{"formula": "monoclinic K2GaScO4", "sg": "#10", "xc": "DFT-HSE06", "theoretical lowest direct bandgap [eV]": 4.941}
{"formula": "half-Heusler TaIrGe", "case": "under biaxial strain of +2.4% in the (110) plane", "xc": "DFT-r2SCAN", "theoretical lowest direct bandgap [eV]": 1.646}
{"formula": "tetragonal Mg2CdZnS4", "sg": "#121", "xc": "DFT-HSE06", "theoretical lowest direct bandgap [eV]": 3.443, "directional harmonic mean hole mass ⟨1/m_h*⟩⁻¹ [m₀]": 0.529, "VRH shear modulus G [GPa]": 22.97, "modulus of elasticity (Hill average) [GPa]": 61.42, "elastic tensor component C11 [GPa]": 81.69, "elastic tensor component C12 [GPa]": 54.67}
{"formula": "rhombohedral Bi3SbSe3Te3", "sg": "#160", "xc": "optB86b-vdW", "theoretical lowest direct bandgap [eV]": 0.327}